Simulation summary

* gaseous Se(NH2)(NHtBu)⁺, doublet, cation of: amido(tert-butylamido)selenium: ωB97X-D3(BJ) (remark: the ion is at best metastable) Hirshfeld partial charge on selenium 0.47 e, Hirshfeld charge of the amido ligand 0.11 e, Hirshfeld population charge on the tert-butylamido ligand 0.42 e, spin population (Hirshfeld) of the selenium atom 0.45, Hirshfeld spin on NH2 0.03, Hirshfeld spin population on the tert-butylamido ligand 0.52
* single H substituting for one O in amorphous Sn–Zn oxide of composition Sn:Zn = 1:2, mean value over the sites: HSE06 + transition-state theory with r²SCAN prefactors (remark: a learned potential made the glass; not checked against measurements) base-10 logarithm of the transition-state-theory rate (per second) for metal-bound H to hydroxyl conversion over the lowest barrier, q = +1, 100 °C 0.9, base-10 logarithm of the transition-state-theory rate (per second) for metal-bound H to hydroxyl conversion over the lowest barrier, q = +1, 250 °C 4.4, base-10 logarithm of the transition-state-theory rate (per second) for metal-bound H to hydroxyl conversion over the lowest barrier, q = +1, 400 °C 6.4
* Mg/Nb co-substituted Pca2₁ ZrO2 (Mg on 6.25% of cation sites, Nb on 12.5% of cation sites), zero stress, one Zr26Nb4Mg2O64 special quasirandom structure (SQS): LDA (remark: not checked against measurements) average ion-clamped dielectric constant ε∞ 5.62
* Ru diffusion along the coincidence interface between Mo (110) and the Ti-terminated (111) face of TiN, near-coincidence 14:13 cell, rotated through 0.8°, TiN layer under 0.2% and -2.7% in-plane strain: r2SCAN (remark: this method missed its lab check; an idealized interface) ΔE_seg (reference: most stable solute site in bulk Mo, negative = segregation favored) -0.64 eV
* LaSi2 (I41/amd), interstitial O next to a vacancy of La: PBEsol (remark: not checked against measurements; probably only metastable against splitting into two defects) relative formation energy of O (most stable site = 0) under extreme La-rich conditions, at which a native defect forms at no energy cost 3.43 eV, relative formation energy of O (most stable site = 0) under extreme Si-rich conditions, at which a native defect forms at no energy cost 0.36 eV, relative formation energy of O (most stable site = 0) at chemical potentials midway between the two limits 1.82 eV
* Ti3SiC2 (#194), vacancy-assisted Ca migration, substitutional on the Si site, paired with V_Si: RPBE on r²SCAN geometries (remark: the same calculation in r2SCAN missed its lab check) Ea for diffusion at constant cv 0.94 eV
* w-AlN, S-vacancy pair (S_N–V_N), charge -2, atom: Al with 2 N at 2.07 to 2.11 Å, 1 S at 2.34 Å and 3 Al at 2.38 to 2.66 Å, 1.4 Å from the defect: r²SCAN ΔSCF (remark: such values missed their lab check, which had only other elements) Al 2p XPS chemical shift relative to the defect-free host -2.81 eV, initial-state Al 2p binding-energy shift with respect to the pristine crystal -1.97 eV, core-hole screening component of the aluminum 2p XPS chemical shift vs. the defect-free crystal -0.84 eV
* wurtzite GaN, Li-Sc pair (Li_Ga–Sc_Ga), charge 0, spin 1, about Cs symmetry, nucleus: Ga with 4 N at 1.93 to 1.94 Å, 1.94 Å from the atom with the most spin, mean of 2 alike: PBEsol on HSE06 geometries ⁶⁹Ga quadrupole coupling constant 9.66 MHz, local spin population from Voronoi analysis -0.001 electrons
* Ni-site Al substitution at the coincidence interface joining Pnma NiSi(010) to Ta-terminated WC-type TaN(0001), area per solute 1.42 nm², supercell with 5:19 surface cells, rotation angle 7.4°, in-plane strains in TaN of 3.5% and -3%: RPBE (remark: the same calculation in r2SCAN missed its lab check; an idealized interface, with no sites tried inside the TaN; the conductor would break within itself first) Δ(2γ_int) per solute atom in the Rice-Wang model, solute on the NiSi fracture surface (negative = embrittling) -0.42 eV
* Mn_Si substitution at the CSL Σ5 (310)[001] symmetric tilt boundary in CaF2-structured NiSi2, 1 solute atom per 0.92 nm²: PBEsol (remark: not checked against measurements; may depend strongly on the coverage; the fracture surfaces are metastable; the cut leaves faces that lie above the crystal's plain ones) Rice-Wang change in work of separation per solute atom, solute at its most stable site on either fracture surface (negative if embrittling) 0.13 eV
* hydroxylated (0001) slab of hexagonal La2O3 (OH coverage: 10.0 nm⁻²), reacted H2S (split into SH (on La) and H (on O)), adsorbate coverage of 0.83 per nm²: r²SCAN on r²SCAN+rVV10 geometries (remark: one of several forms of this termination; the surface is metastable, as it has a lower form; other products may be lower) change in vacuum level on adsorption (after minus before) 1.34 eV
* GeS2 glass, reaction S-S + H2O → S-OH + H-S of one molecule with one S-S bond, at one 2.05 Å bond picked for a low product, with the attacked S bonded to 2 S, and the leaving S to 1 S and 1 Ge at an angle of 98° to the bond, at the transition state: r²SCAN+rVV10 (remark: a learned potential made the glass) net atomic charge on the attacked S (Bader) 0.26 e, q_Bader(leaving S) -0.80 e, atoms-in-molecules (AIM) net charge of the molecule's oxygen -1.09 e, partial charge (Bader) on the transferred H 0.56 e